crystal	case	theory	remark	result
Si–H oxidation in SiH(SiH₃)₂–H (Si model cluster) by HO₂⁻(aq)	3 further explicit waters, etchant at 1 mol/L, multistep oxidation	r2SCAN-D4/SMD//B3LYP-D4	this method missed its lab check	ΔG‡ at 25 °C (maximum rise in G from the reactants or any prior minimum) 38.6 kJ/mol; log10 of the per-bond transition state theory rate in s⁻¹ at 25 °C in 1 M etchant 6.0
the aqueous cleavage of the Si-O bond of Si(OSiH3)(OH)2-OSiH3 (a cluster model of SiO2) by F⁻	3 further explicit waters, etchant at 1 mol/L, associative path	LC-ωPBE-D3(BJ)/SMD//B3LYP-D4	this method missed its lab check; the change with temperature is unreliable	log10 of the per-bond transition state theory rate in s⁻¹ at 80 °C in 1 M etchant -0.5
the gas-phase reaction B(vinyl)Cl2 → BHCl2 + C2H2	-	PBE0-D3(BJ)	not checked against measurements	298 K reaction enthalpy 226.3 kJ/mol; entropy change of the reaction at 298 K and 1 bar 141 J/(mol K)
elementary step CH₃OH* + * → CH₃O* + H* on NbSi₂(101̄2) with Si termination	-	r2SCAN+rVV10//rev-vdW-DF2	the same calculation in rev-vdW-DF2 missed its lab check	E_a from the adsorbed reactant 0.41 eV; transition-state energy referenced to the vapour-phase reactant -0.28 eV
amorphous MoO3 with 4.1 OH per nm² (a model of molybdenum's native oxide)	H2 adsorbed, 1.46 nm² cell	transition-state theory on optB88-vdW//r2SCAN+rVV10	not checked against measurements; one patch of a glass that a learned potential made	common logarithm of k_des in s⁻¹ for the molecularly adsorbed species leaving intact at 150 °C 12.8; common logarithm of k_des in s⁻¹ for the molecularly adsorbed species leaving intact at 250 °C 12.9; common logarithm of k_des in s⁻¹ for the molecularly adsorbed species leaving intact at 350 °C 13.0; common logarithm of k_des in s⁻¹ for the molecularly adsorbed species leaving intact at 450 °C 13.0
amorphous HfO2 with 6.7 OH per nm²	reaction O-H* + RuCpEt(CO)2 → O-RuEt(CO)2* + CpH (RuCpEt(CO)2 = dicarbonyl(cyclopentadienyl)(ethyl)ruthenium), 1.19 nm² cell	optB88-vdW//r2SCAN+rVV10	r2SCAN+rVV10 missed its lab check on barriers; a higher saddle may lie on the way; one patch of a glass that a learned potential made	energy barrier with respect to the adsorbed state 1.40 eV; transition-state energy relative to the separated reactants 0.25 eV
Ta(NH₃)Cl₅(ads) → Ta(NH₂)Cl₅(ads) + H(ads) on ε-TaN(101̄1) (N termination)	-	optB88-vdW//rev-vdW-DF2	this method puts whole depositions too far uphill	reaction energy with each species adsorbed separately 0.32 eV
ZnO (P63mc) with Ti on 2.08% of the Zn sites (8.8×10²⁰ cm⁻³)	periodic array of neutral dopants, at the undoped r2SCAN lattice, no spin-orbit coupling	LAK on r2SCAN geometries	not checked against measurements	Fermi level relative to the conduction band minimum of the undoped host at the same electron concentration with a jellium background 1.442 eV